Calculated properties

The reaction BuSH → SBu* + H* (by S-H scission; BuSH = butanethiol) on clean (110) surface of molybdenum (1.12 nm² supercell) was studied in r2SCAN+rVV10, where its dTS(S–H) of the bond cleaved in the reaction equals 1.41 Å, its minimum possible magnitude of the transition state's imaginary frequency equals 60 cm^-1 and its zero-point correction to the TS energy referenced to the separated reactants equals -0.01 eV.
The reaction MeSH → SMe* + H* (by S-H scission, on the surface's metal atoms; MeSH = methanethiol) on TiN (100), bare (1.16 nm² supercell) was studied in r2SCAN+rVV10 (remark: a structure isn't fully relaxed), where its dTS(S–H) of the bond cleaved in the reaction equals 1.77 Å, its minimum possible magnitude of the transition state's imaginary frequency equals 1006 cm^-1 and its zero-point correction to the TS energy referenced to the separated reactants equals -0.12 eV.
The reaction ethanedithiol → C2H5S2* + H* (by S-H scission; ethanedithiol = 1,2-ethanedithiol) on bare W(110) (1.13 nm² cell) was studied in r2SCAN+rVV10, where its dTS(S–H) of the bond cleaved in the reaction equals 1.52 Å and its minimum possible magnitude of the transition state's imaginary frequency equals 1023 cm^-1.
Within r2SCAN+rVV10, the reaction EtSH → C2H5S* + H* (EtSH = ethanethiol) on clean (0001) surface of ruthenium (1.01 nm² supercell) is found to have a dTS(S–H) of the bond cleaved in the reaction of 1.42 Å and a minimum possible magnitude of the transition state's imaginary frequency of 109 cm^-1.